Calculations on InGa2Al2As4P (Cm) with PBE yield an energy of mixing from InGa2Al2As5 and InGa2Al2P5 in the Cm structure of 6.763 meV/atom and a hole mass (harmonic mean over directions) of 0.136 m_e.

With WC, we obtain for InGa₂Al₂As₂P₃ (Cm) (remark: doubtful: it includes the strain energy of another functional's geometry) an energy of mixing from InGa2Al2As5 and InGa2Al2P5 in the Cm structure of 2.974 meV/atom.

Calculations on InGa₂Al₂AsP₄ (Cm) with PBE+D3 (remark: doubtful: it includes the strain energy of another functional's geometry) yield an energy of mixing from InGa2Al2As5 and InGa2Al2P5 in the Cm structure of 3.636 meV/atom.